DFT results

Within r2SCAN meta-GGA, the (102) surface of MoCoB2 (space group Pnma) (no spin) is found to have an electron work function of 4.00 eV.
A (130)-oriented surface of In<sub>4</sub>NiMg (space group #63) (no spin) was studied in r2SCAN meta-GGA, where its electron work function equals 3.98 eV.